Simulation summary

Crystal; Space group; Theory; Result
intermetallic TaPtGa; F-43m; B1WC; calculated lowest direct bandgap 1.785 eV
sodium rubidium bismuth sulfide (NaRbBi2S4); C2; r²SCAN+D3(BJ)-ATM; "average ε∞ 5.726; long-wavelength index of refraction (isotropic average) 2.393"
intermetallic SrRhZn; Imma; r²SCAN; "a-axis lattice constant 5.490 Å; cell length b 5.812 Å; c lattice constant 7.383 Å; ρ_calc 7.216 g/cc; average distance from each atom to its closest neighbor 2.833 Å"
Cd2Be3S3Se2; R3m; PBEsol; calculated lowest direct bandgap 1.023 eV